Computed values

cubic perovskite KPaO3, temperature: 1200 by PET-MAD corrected by r2SCAN => mean linear thermal expansion coefficient from 300 to 1200 K by molecular dynamics with a DFT-corrected potential 6.0 ×10⁻⁶ K⁻¹, max-to-min spread Δα of the lattice-parameter expansion coefficients between 300 and 1200 K in MD simulations using a DFT-corrected interatomic potential 0.0 ×10⁻⁶ K⁻¹, magnitude of the average coefficient of linear thermal expansion between 300 and 1200 K 6.0 ×10⁻⁶ K⁻¹
zinc metasilicate (ZnSiO3) in Cmme, No. 67, temperature: 1200 by PET-MAD corrected by r2SCAN => mean linear thermal expansion coefficient from 300 to 1200 K by molecular dynamics with a DFT-corrected potential -2.3 ×10⁻⁶ K⁻¹, max-to-min spread Δα of the lattice-parameter expansion coefficients between 300 and 1200 K in MD simulations using a DFT-corrected interatomic potential 8.0 ×10⁻⁶ K⁻¹, magnitude of the average coefficient of linear thermal expansion between 300 and 1200 K 2.3 ×10⁻⁶ K⁻¹
rock-salt praseodymium mononitride by PET-OMat corrected by r2SCAN => mean linear thermal expansion coefficient from 300 to 1200 K by molecular dynamics with a DFT-corrected potential 10.9 ×10⁻⁶ K⁻¹, magnitude of the average coefficient of linear thermal expansion between 300 and 1200 K 10.9 ×10⁻⁶ K⁻¹, max-to-min spread Δα of the lattice-parameter expansion coefficients between 300 and 1200 K in MD simulations using a DFT-corrected interatomic potential 0.0 ×10⁻⁶ K⁻¹
yttrium borate (YBO3) in R-3c, No. 167, temperature: 1200 by PET-MAD corrected by r2SCAN => mean linear thermal expansion coefficient from 300 to 1200 K by molecular dynamics with a DFT-corrected potential 4.4 ×10⁻⁶ K⁻¹, max-to-min spread Δα of the lattice-parameter expansion coefficients between 300 and 1200 K in MD simulations using a DFT-corrected interatomic potential 14.1 ×10⁻⁶ K⁻¹, magnitude of the average coefficient of linear thermal expansion between 300 and 1200 K 4.4 ×10⁻⁶ K⁻¹
Si3KrO6 in R-3m, temperature: 1200 by PET-MAD corrected by r2SCAN => mean linear thermal expansion coefficient from 300 to 1200 K by molecular dynamics with a DFT-corrected potential -0.6 ×10⁻⁶ K⁻¹, max-to-min spread Δα of the lattice-parameter expansion coefficients between 300 and 1200 K in MD simulations using a DFT-corrected interatomic potential 0.7 ×10⁻⁶ K⁻¹, magnitude of the average coefficient of linear thermal expansion between 300 and 1200 K 0.6 ×10⁻⁶ K⁻¹
SrHfSiO5 in C2/c, No. 15, temperature: 1200 by PET-MAD corrected by r2SCAN => mean linear thermal expansion coefficient from 300 to 1200 K by molecular dynamics with a DFT-corrected potential 6.5 ×10⁻⁶ K⁻¹, max-to-min spread Δα of the lattice-parameter expansion coefficients between 300 and 1200 K in MD simulations using a DFT-corrected interatomic potential 4.5 ×10⁻⁶ K⁻¹, magnitude of the average coefficient of linear thermal expansion between 300 and 1200 K 6.5 ×10⁻⁶ K⁻¹
beta-lanthanum scandium borate in R32, No. 155 by PET-MAD corrected by r2SCAN => mean linear thermal expansion coefficient from 300 to 1200 K by molecular dynamics with a DFT-corrected potential 6.9 ×10⁻⁶ K⁻¹, magnitude of the average coefficient of linear thermal expansion between 300 and 1200 K 6.9 ×10⁻⁶ K⁻¹, max-to-min spread Δα of the lattice-parameter expansion coefficients between 300 and 1200 K in MD simulations using a DFT-corrected interatomic potential 11.0 ×10⁻⁶ K⁻¹
Sm2MoSiO8 in I-4m2, No. 119, temperature: 1200 by PET-OMat corrected by r2SCAN, by classical dynamics => mean linear thermal expansion coefficient from 300 to 1200 K by molecular dynamics with a DFT-corrected potential 5.4 ×10⁻⁶ K⁻¹
gallium niobate (GaNbO4) in C2/m, No. 12 by PET-MAD corrected by r2SCAN => mean linear thermal expansion coefficient from 300 to 1200 K by molecular dynamics with a DFT-corrected potential 6.8 ×10⁻⁶ K⁻¹, magnitude of the average coefficient of linear thermal expansion between 300 and 1200 K 6.8 ×10⁻⁶ K⁻¹, max-to-min spread Δα of the lattice-parameter expansion coefficients between 300 and 1200 K in MD simulations using a DFT-corrected interatomic potential 9.2 ×10⁻⁶ K⁻¹